Calculated properties

r2SCAN+U+rVV10 run on NH₄V(HPO₃)₂ (Cmc2₁, no. 36) finished: elastic shear modulus = 29.9 GPa, Young's modulus = 76.2 GPa, Poisson's ratio ν = 0.28, density = 2.48 g/cm³, inverse volume compressibility = 42.6 GPa, A^U = 3.2
DFT (r2SCAN) run on InSn2S4 (Cmmm) finished: elastic shear modulus = 27.0 GPa, Young's modulus = 69.2 GPa, Poisson's ratio ν = 0.28, density = 4.71 g/cm³, inverse volume compressibility = 52.7 GPa, A^U = 0.66
DFT (r2SCAN) run on YAuO2 (R-3m) finished: elastic shear modulus = 28.4 GPa, Young's modulus = 79.1 GPa, Poisson's ratio ν = 0.39, density = 8.00 g/cm³, inverse volume compressibility = 120 GPa, A^U = 7.3
r2SCAN+rVV10 run on ordered Hg₀.₈Zn₀.₂Te (R3m, no. 160) finished: elastic shear modulus = 14.5 GPa, Young's modulus = 39.3 GPa, Poisson's ratio ν = 0.35, density = 7.49 g/cm³, inverse volume compressibility = 44.5 GPa, A^U = 1.1
DFT (r2SCAN) run on V₆MnSi (Pm-3, no. 200) finished: elastic shear modulus = 106 GPa, Young's modulus = 264 GPa, Poisson's ratio ν = 0.25, density = 6.29 g/cm³, inverse volume compressibility = 172 GPa, A^U = 0.03
DFT (r2SCAN) run on CuAg₉ (P4/mmm, no. 123) finished: elastic shear modulus = 29.9 GPa, Young's modulus = 82.0 GPa, Poisson's ratio ν = 0.37, density = 10.3 g/cm³, inverse volume compressibility = 107 GPa, A^U = 1.3
r2SCAN+rVV10 run on CuTeSeCl (P2₁/c, no. 14) finished: elastic shear modulus = 12.5 GPa, Young's modulus = 31.9 GPa, Poisson's ratio ν = 0.27, density = 5.08 g/cm³, inverse volume compressibility = 20.9 GPa, A^U = 1.8
DFT (r2SCAN) run on Ni₄SnAs₃ (Imm2, no. 44) finished: elastic shear modulus = 56.4 GPa, Young's modulus = 150 GPa, Poisson's ratio ν = 0.33, density = 8.16 g/cm³, inverse volume compressibility = 143 GPa, A^U = 0.30